DFT results

We ran r2SCAN on Ni2Ag3 in #166 and found that its near-Fermi-level density of states (DOS, window half-width ≈ 0.2 eV) is 0.773 states/eV per atom and its spin polarisation near the Fermi level is -62.94 %.